Computed values

BaIr2GeAs (space group I4mm) was studied in r2SCAN, where its Drude plasma energy ħΩ_p equals 3.60 eV, its vF,rms equals 5.10 ×10⁵ m/s, its λ × ρ0 equals 20.8 ×10⁻¹⁶ Ω m², its min. plasma freq. equals 3.03 eV, its largest principal plasma frequency equals 3.85 eV and its resistivity–mean free path product along the best axis equals 18.5 ×10⁻¹⁶ Ω m².